DFT results

According to DFT-HSE06, Pd at the Al position in corundum (Al2O3) (q = -2, S = 1/2, approximately C1 symmetry) has a sum of Al atomic spin populations of 0.00 electrons, a sum of O atomic spin populations of 0.20 electrons and a sum of Pd atomic spin populations of 0.80 electrons. According to DFT-HSE06, Al at the Ti position neighboring a H interstitial defect in tetragonal TiSrO3 (q = +1, S = 1/2, approximately C1 symmetry) (remark: some of the distortion may be the host's own) has a sum of Al atomic spin populations of -0.01 electrons, a sum of H atomic spin populations of -0.01 electrons, a sum of O atomic spin populations of 1.05 electrons, a sum of Sr atomic spin populations of -0.01 electrons and a sum of Ti atomic spin populations of -0.02 electrons. According to r2SCAN on HSE06 geometries, Al at the Hf position neighboring Ti at the Hf position in monoclinic HfO2 (q = 0, S = 1/2, approximately C1 symmetry) (remark: a lower, rearranged state exists) has a sum of Al atomic spin populations of -0.01 electrons, a sum of Hf atomic spin populations of -0.02 electrons, a sum of O atomic spin populations of 1.05 electrons and a sum of Ti atomic spin populations of -0.02 electrons. According to DD-PBE0 on HSE06 geometries, Hf at the Al position neighboring Zr at the Al position in aluminum nitride (AlN) (q = +1, S = 1/2, approximately C1 symmetry) has a sum of Al atomic spin populations of 0.14 electrons, a sum of Hf atomic spin populations of 0.26 electrons, a sum of N atomic spin populations of 0.29 electrons and a sum of Zr atomic spin populations of 0.32 electrons. At the PBEsol on HSE06 geometries level, Al at the Hf position neighboring Sc at the Hf position in hafnium zirconium oxide (HfZrO4) [Pc] (polar orthorhombic phase, alternating Hf/Zr (001) layers, charge state -1, S = 1/2, approximately C1 symmetry) (remark: this charge is never the stable one) shows a sum of Al atomic spin populations of -0.01 electrons, a sum of Hf atomic spin populations of 0.00 electrons, a sum of O atomic spin populations of 1.02 electrons, a sum of Sc atomic spin populations of 0.00 electrons and a sum of Zr atomic spin populations of -0.01 electrons.